Compound, System, Method, Remark, (+1/0) charge transition level above the VBM of monolayer WSe₂ [eV]
oxygen vacancy with an added fluorine atom near the interface of amorphous Al₂O₃ deposited on monolayer WSe₂, 1.7 Å from interface 1 on the amorphous Al₂O₃ side, r²SCAN+rVV10, one site in one model; one charge is only metastable; the same calculation in HSE06 missed its lab check, 1.44